Q: What does rev-vdW-DF2//r2SCAN+rVV10 give for the etch step (*Ge)2GeCl2 + HF(g) → (*Ge)GeCl2F + *GeH (HF breaking the Ge-Ge back bond; once the site has reacted with 1 Cl2) on (2×1)-reconstructed Ge(100) surface with each dimer atom capped by a single Cl (1.28 nm² slab model) (remark: r2SCAN+rVV10 missed its lab check on barriers; includes the strain of a crowded layer)?
A: The activation energy Ea with respect to the adsorbed reactant state is 0.71 eV, the energy of the transition state with respect to the infinitely separated reactants is 0.41 eV, the Ea,rev is 0.93 eV and the Ea,overall (largest value of later-state energy minus earlier-state energy) is 0.71 eV.